Simulation summary

HSE predicts that a Co atom occupying a Cu lattice site in delafossite copper aluminum dioxide [R-3m] (1 in 16) has a substitution energy of -0.2 eV.
optB88-vdW gives a Ga atom occupying a Ge lattice site (next to 4 Ni, 4 Pd and 1 Ti) in titanium palladium nickel germanide TiPdNi2Ge2 [P4mm] (1 in 8) (remark: doubtful: it includes the strain energy of another functional's geometry) a substitution energy of 0.0 eV.
MACE-MPA-0 (machine-learned potential) gives an Au atom occupying a Si lattice site in MgCu2SiSe4 [Pmn2_1] (1 in 4) a substitution energy of 2.1 eV.
WC predicts that a Hf atom occupying a Ta lattice site in barium titanium tantalum oxide Ba2TiTaO6 [Fm-3m] (1 in 4) (remark: doubtful: it includes the strain energy of another functional's geometry) has a substitution energy of -1.8 eV.